{"compound": "pristine W(110)", "system": "HfCl4 adsorbed on a full inhibitor layer of ethanol (bound by EtOH → C2H5O* + ½ H2; 6.7 per nm²), 1.48 nm² cell, gas at 10 Pa", "method": "transition-state theory on optB88-vdW//r²SCAN+rVV10", "remark": "not checked against measurements; with estimated vibrations", "log10 of the equilibrium fractional coverage by the intact molecule at 250 °C, ignoring reactions": -8.2}
{"compound": "amorphous Si₃N₄ film surface with NH₂ and NH site densities of 4.3 and 4.3 nm⁻², respectively", "system": "PH3 adsorbed, 1.16 nm² cell, gas at 10 Pa", "method": "transition-state theory on r²SCAN+rVV10", "remark": "not checked against measurements; one patch of a glass that a learned potential made; the slab has a lower form", "log10 of the equilibrium fractional coverage by the intact molecule at 250 °C, ignoring reactions": -8.2}
{"compound": "a-SiO₂ with a surface OH coverage of 4.1 per nm²", "system": "MoCl5 adsorbed on a full inhibitor layer of (tert-butyl)(dimethylamino)dimethylsilane (bound by SiMe2(tBu)(NMe2) + H* → SiC6H15* + C2H7N; 2.1 per nm²), 1.45 nm² cell, gas at 10 Pa", "method": "transition-state theory on rev-vdW-DF2//r²SCAN+rVV10", "remark": "not checked against measurements; one patch of a glass that a learned potential made; the slab has a lower form; with estimated vibrations", "log10 of the equilibrium fractional coverage by the intact molecule at 400 °C, ignoring reactions": -8.6}
{"compound": "a-HfO₂ with a surface OH coverage of 6.7 per nm²", "system": "HfCl4 adsorbed on a full inhibitor layer of hexanethiol (bound by HexSH + OH* → C6H13S* + H2O; 4.2 per nm²), 1.19 nm² cell, gas at 10 Pa", "method": "transition-state theory on r²SCAN+rVV10", "remark": "not checked against measurements; one patch of a glass that a learned potential made; the adsorbed precursor has a lower state, perhaps behind a barrier; with estimated vibrations", "log10 of the equilibrium fractional coverage by the intact molecule at 250 °C, ignoring reactions": -7.0}
{"compound": "a-Ta₂O₅ with a surface OH coverage of 4.7 per nm²", "system": "H2O adsorbed on a full inhibitor layer of acetic acid (bound by AcOH + OH* → C2H3O2* + H2O; 3.9 per nm²), 1.27 nm² cell, gas at 10 Pa", "method": "transition-state theory on optB88-vdW//r²SCAN+rVV10", "remark": "r2SCAN+rVV10 missed its lab check on layers' densities and losses; includes a rearrangement of the surface; one patch of a glass that a learned potential made; the reference surface relaxed to a lower form; the slab has a lower form", "log10 of the equilibrium fractional coverage by the intact molecule at 250 °C, ignoring reactions": -2.8}
{"compound": "bare Mo(110)", "system": "Mo(CO)6 adsorbed on a full inhibitor layer of butanoic acid (bound by nPrCOOH → C4H7O* + O* + ½ H2; 3.9 per nm²), 1.54 nm² cell, gas at 10 Pa", "method": "transition-state theory on r²SCAN+rVV10", "remark": "not checked against measurements; with estimated vibrations", "log10 of the equilibrium fractional coverage by the intact molecule at 250 °C, ignoring reactions": -8.6}
{"compound": "bare Cu(111)", "system": "bis(ethylcyclopentadienyl)ruthenium adsorbed on a full inhibitor layer of acetylacetone (enol) (bound by Hacac → C5H7O2* + ½ H2; 2.7 per nm²), 1.48 nm² cell, gas at 10 Pa", "method": "transition-state theory on r²SCAN+rVV10", "remark": "not checked against measurements; with estimated vibrations", "log10 of the equilibrium fractional coverage by the intact molecule at 250 °C, ignoring reactions": -8.4}
{"compound": "a-TiO₂ with a surface OH coverage of 4.1 per nm²", "system": "TiCl4 adsorbed on a full inhibitor layer of acetic acid (bound by AcOH + OH* → C2H3O2* + H2O; 4.1 per nm²), less one molecule per cell,, 1.46 nm² cell, gas at 10 Pa", "method": "transition-state theory on rev-vdW-DF2//r²SCAN+rVV10", "remark": "not checked against measurements; one patch of a glass that a learned potential made; with estimated vibrations", "log10 of the equilibrium fractional coverage by the intact molecule at 250 °C, ignoring reactions": -7.0}
{"compound": "pristine Ru(0001)", "system": "bis(cyclopentadienyl)ruthenium adsorbed on a full inhibitor layer of pyridine (bound by pyridine → pyridine*; 2.5 per nm²), 1.57 nm² cell, gas at 10 Pa", "method": "transition-state theory on r²SCAN+rVV10", "remark": "not checked against measurements; with estimated vibrations", "log10 of the equilibrium fractional coverage by the intact molecule at 250 °C, ignoring reactions": -5.4}
{"compound": "bare TiN(100)", "system": "MoO2Cl2 adsorbed on a full inhibitor layer of HCOOH (bound by HCOOH → CHO2* + ½ H2; 5.6 per nm²), less one molecule per cell,, 1.78 nm² cell, gas at 10 Pa", "method": "transition-state theory on r²SCAN+rVV10", "remark": "not checked against measurements; with estimated vibrations", "log10 of the equilibrium fractional coverage by the intact molecule at 400 °C, ignoring reactions": 0.0}
{"compound": "bare Pt(111)", "system": "tricarbonyl(trimethylenemethane)ruthenium adsorbed on a full inhibitor layer of bis(dimethylamino)dimethylsilane (bound by SiMe2(NMe2)2 → SiC6H17N2* + ½ H2; 1.2 per nm²), 1.67 nm² cell, gas at 10 Pa", "method": "transition-state theory on r²SCAN+rVV10", "remark": "not checked against measurements; with estimated vibrations", "log10 of the equilibrium fractional coverage by the intact molecule at 250 °C, ignoring reactions": 0.0}
{"compound": "amorphous MoO₃ slab with a surface OH density of 4.1 per nm², modeling the native oxide on molybdenum", "system": "bis(acetylacetonato)dioxomolybdenum adsorbed, 1.46 nm² cell, gas at 10 Pa", "method": "transition-state theory on rev-vdW-DF2//r²SCAN+rVV10", "remark": "not checked against measurements; one patch of a glass that a learned potential made", "log10 of the equilibrium fractional coverage by the intact molecule at 250 °C, ignoring reactions": -0.9}
{"compound": "pristine Co(0001)", "system": "isopropoxodimethylaluminium adsorbed, 0.84 nm² cell, gas at 10 Pa", "method": "transition-state theory on rev-vdW-DF2//r²SCAN+rVV10", "remark": "this method missed its lab check on desorption", "log10 of the equilibrium fractional coverage by the intact molecule at 250 °C, ignoring reactions": -0.2}
{"compound": "hydroxylated m-ZrO₂(1̄11) with 4.5 bridging OH/nm²", "system": "MoO2Cl2 adsorbed on a full inhibitor layer of butylphosphonic acid (bound by BuPO3H2 + OH* → PC4H10O3* + H2O; 4.5 per nm²), less one molecule per cell,, 1.33 nm² cell, gas at 10 Pa", "method": "transition-state theory on optB88-vdW//r²SCAN+rVV10", "remark": "not checked against measurements; the reference layer relaxed to a lower form; with estimated vibrations", "log10 of the equilibrium fractional coverage by the intact molecule at 400 °C, ignoring reactions": -9.4}
{"compound": "amorphous Al2O3 with 7.2 OH per nm², carrying the product of O-H* + Ru(tmm)(CO)3 → O-Ru(CO)3(tmm·H)*", "system": "H2 adsorbed, 1.11 nm² cell, gas at 10 Pa", "method": "transition-state theory on optB88-vdW//r²SCAN+rVV10", "remark": "not checked against measurements; one patch of a glass that a learned potential made; the precursor's own reaction is doubtful; the slab has a lower form", "log10 of the equilibrium fractional coverage by the intact molecule at 250 °C, ignoring reactions": -7.2}